[DFT-r2SCAN] RhNi3 [Pmmn]: K_0 = 228 GPa
[DFT-HSE06] monoclinic MoNb2HfC4 [C2/m, monoclinic], -1.5% [001] uniaxial strain: calculated band gap = 0.00 eV
[DFT-PBEsol] tetragonal GaHgIr2 [P42/mmc, tetragonal]: mean atomic volume = 15.4 A^3/atom
[DFT-r2SCAN] trigonal ZnCd2Te3 [P3m1, trigonal]: elastic modulus C33 = 78.66 GPa, elastic modulus C44 = 14.39 GPa, Poisson's ratio (Hill) = 0.328, isotropic aggregate V_P = 3.389 km s⁻¹, shear sound speed (polycrystalline) = 1.714 km s⁻¹, Θ_D (elastic) = 178.9 K
[WC] cubic RuCoAs [F-43m, cubic]: electronic DOS in a window of about ±0.2 eV centered on the Fermi energy = 1.450 states/eV per atom, mean carrier speed at the Fermi energy = 3.213 10⁵ m/s, maximum spin magnetic moment on a single atom = 0.000 Bohr magnetons, spin polarization near the Fermi level = -16.56 %
[SevenNet-0 (machine-learned potential)] orthorhombic Sn3Cu2AuPd6 [Pmmm, orthorhombic]: mean atomic volume = 16.3 A^3/atom
[PBEsol+DMFT] tetragonal Al6CrMn [P4/mmm, tetragonal]: maximum long-time d-shell magnetic moment in the paramagnetic phase = 1.662 Bohr magnetons, largest instantaneous d-electron local moment = 2.449 Bohr magnetons
[DFT-r2SCAN] Sr2PbS3 [Immm]: E_f = -1.89 eV atom⁻¹
[r2SCAN+D3(BJ)] monoclinic Zr2HfS3Te3 [Cm, monoclinic], (001)-plane biaxial strain: +1.2%: electronic DOS in a window of about ±0.2 eV centered on the Fermi energy = 0.143 states/eV per atom, energy relative to the unstrained structure = 2.454 meV per atom, mean biaxial stress (tension positive) = 1.290 GPa
[DFT-PBEsol] hexagonal FeMnGe [P63/mmc, hexagonal], 6 GPa: volumetric change = -2.702 %
[PET-MAD-S 1.6+D3(BJ) (machine-learned potential)] monoclinic Au2Na2Rb2SbP [Pm, monoclinic]: lowest optical phonon frequency at Γ (imaginary shown as negative) = 48.20 cm-1
[r2SCANh] Pb2SnS3 [Amm2]: calculated band gap = 1.36 eV
[SevenNet-0 (machine-learned potential)] rhombohedral Al4Ni2PtW [R3m, rhombohedral]: K_0 = 153 GPa
[DFT-HSE06] La2RhPdB2N2 [P-4m2]: K_0 = 164 GPa
[DFT-PBEsol] monoclinic Nb2Rb3S11 [C2/c, monoclinic]: density ρ = 3.014 g/cm3, mean NN distance = 2.352 Å, a = 35.77 Å, unit cell dimension b = 8.038 Å, c-axis length = 12.34 Å, conventional unit-cell parameter β = 99.02 °
[DFT-HSE06] hexagonal InSr [P63/mmc, hexagonal]: Θ_D (elastic) = 174.2 K
[EAM (force field)] monoclinic Cu7Pt5 [Cm, monoclinic]: K_0 = 166 GPa
[mBEEF] Ti5Ru3 [Im-3m]: electronic DOS in a window of about ±0.2 eV centered on the Fermi energy = 0.491 states/eV per atom, spin polarization near the Fermi level = 18.43 %, maximum spin magnetic moment on a single atom = 1.323 Bohr magnetons
[DFT-PBEsol] B1 YN: K_0 = 171 GPa
[DFT-HSE06] tetragonal Al8Fe4Zr [I4/mmm, tetragonal], 5 GPa: electronic DOS in a window of about ±0.4 eV centered on the Fermi energy = 0.328 states/eV per atom, spin polarization near the Fermi level = -21.47 %, maximum spin magnetic moment on a single atom = 2.510 Bohr magnetons
[DFT-PBEsol] tetragonal Zn3Mn2Zr [P4/mmm, tetragonal], (001)-plane biaxial strain: -2%: electronic DOS in a window of about ±0.4 eV centered on the Fermi energy = 0.669 states/eV per atom, maximum spin magnetic moment on a single atom = 3.221 Bohr magnetons, energy relative to the unstrained structure = 2.284 meV per atom, mean biaxial stress (tension positive) = -1.357 GPa
[EAM (force field)] monoclinic Al7Co2Cu2 [C2/m, monoclinic] (remark: doubtful: it relaxed to a cell whose proportions differ from the given one's by over 8%): Voigt–Reuss–Hill shear modulus = 20.63 GPa, E_Hill = 57.03 GPa, Poisson's ratio (Hill) = 0.383, isotropic aggregate V_P = 5.010 km s⁻¹, shear sound speed (polycrystalline) = 2.186 km s⁻¹, Θ_D (elastic) = 296.9 K
[PET-OMat-S (machine-learned potential)] rhombohedral SnPb4Se3Te2 [R-3m, rhombohedral]: Voigt–Reuss–Hill shear modulus = 22.07 GPa, E_Hill = 56.70 GPa, elastic modulus C11 = 71.57 GPa, elastic modulus C12 = 26.36 GPa, elastic modulus C13 = 34.41 GPa, elastic modulus C33 = 61.43 GPa
[r2SCAN50] monoclinic PdNiK4S4 [C2/m, monoclinic]: calculated lowest direct bandgap = 5.610 eV